First-principles data

According to r²SCAN+U, monoclinic GdMoO$_4$F (P2$_1$/c, #14) has a shear elastic modulus of 37 GPa and a Young modulus of 96 GPa.

At the r²SCAN+U level, triclinic lanthanum gadolinium copper oxide (LaGd$_2$CuO$_6$) (P$\bar{1}$, #2) shows a shear elastic modulus of 45 GPa and a Young modulus of 120 GPa.

According to DFT (r2SCAN), ZnBeSe2 (I-42d) has a shear elastic modulus of 41 GPa and a Young modulus of 104 GPa.

According to DFT (r2SCAN), β-BaB$_4$O$_7$ has a shear elastic modulus of 127 GPa and a Young modulus of 307 GPa.